r²SCAN+rVV10 gives NbNaS$_2$ in P6$_3$/mmc a hole mass in the heaviest direction of 0.76 mₑ, a holes' distance to the next band at their edge of 0.92 eV, an electrons' least distance to the next band, among the states near their edge of 0.58 eV and a least vertical distance from the holes' band to the next, near its edge of 0.62 eV.
r²SCAN+rVV10 predicts that MoWTe$_2$ in P-6 has a density of 8.17 g/cm³, an energy above competing phases of 94 meV/atom, a cohesive energy of 4.99 eV/atom and a states at Fermi level of 0.54 per eV per atom.